Calculated properties

Formula & Symmetry & Functional & Result \\
\hline
NiMnCr2O6 & R3 & r²SCAN+U & total magnetic moment per atom 0.70 μB/atom \\
TaBr3 & P-62m & r²SCAN+rVV10 & maximum local magnetic moment 0.51 μB; volume magnetization μ$_{0M}$ 0.00 T; energy advantage of parallel spin alignment over the best alternative arrangement -12 meV per magnetic atom \\
Ta3V2Ge3B & P63/mcm & PBE & total magnetic moment per atom 0.00 μB/atom \\
CoKO$_{4}$V & I-4, no. 82 & PBE & maximum local magnetic moment 2.21 μB; volume magnetization μ$_{0M}$ 0.00 T; energy advantage of parallel spin alignment over the best alternative arrangement -8 meV per magnetic atom \\